Calculated properties

| compound | case | method | remark | result |
|---|---|---|---|---|
| α-cristobalite SiO2(101) with 4.9 single silanols per nm² | reaction O-Zr(NMe2)3* + H → O-Zr(NMe2)2* + HNMe2 (ligand's removal by a hydrogen atom; following O-H* + Zr(NMe2)4 → O-Zr(NMe2)3* + HNMe2; the grafted Zr is bonded to one O and one OH of the surface), 1.63 nm² cell | rev-vdW-DF2//r²SCAN+rVV10 | not checked against measurements; a lower path may exist; other bonds change too | reverse barrier (from the adsorbed products) 1.04 eV; overall barrier (largest rise from any state to a later one, desorption included) 0.63 eV |
| otherwise clean Si(001)-2×1 | reaction SiHCl* → SiCl* + H* (decomposition of an adsorbed fragment; the group's H moves to a surface Si atom that is bonded to its site) bridging neighbouring atoms of two dimers in one row (Si and Si), 2.36 nm² cell | r²SCAN+rVV10 | this method missed its lab check on barriers; a spin crossing wasn't calculated; a state with two lone dangling bonds may have a lower, spin-polarized form; its electronic state is in doubt | reverse barrier 0.95 eV |